DFT results

According to r2SCAN, interstitial Br diffusion in PtAl2 intermetallic (Fm-3m, #225) (in its equilibrium configuration Br kicks out a host Pt atom and occupies its site) (remark: not checked against measurements; the lowest interstitial has a host atom off its site, which may take a high barrier to reach; in the undisturbed crystal it would dissolve less, bind to vacancies much more strongly and perhaps move faster; reaching this path from the most stable site may cost more) has an Em (3D diffusion, without ZPE) of 2.71 eV and a 3D migration energy barrier Em with zero-point correction of 2.71 eV.
At the r²SCAN+rVV10 on rescaled r²SCAN geometries level, I migration by the interstitial mechanism in W (Pm-3n) (remark: not checked against measurements; the small cell strains the interstitial, raising its energy; the small cell strains the saddle, raising its energy) shows an Em (3D diffusion, without ZPE) of 0.77 eV and a 3D diffusion barrier with r2SCAN zero-point correction of 0.76 eV.